DFT results

[r2SCAN+rVV10] Cu2MnAlTe4 (space group I-42m): states at the Fermi level per eV per atom of its element (Cu 3d) = 0.36, states at the Fermi level per eV per atom of its element (Mn 3d) = 0.15, states at the Fermi level per eV per atom of its element (Al 3p) = 0.045, states at the Fermi level per eV per atom of its element (Te 5s) = 0.007, states at the Fermi level per eV per atom of its element (Te 5p) = 0.45
[r2SCAN with spin–orbit coupling] C18H15FO (space group Pc): valence spin splitting = 0.00 meV, conduction spin splitting = 0.00 meV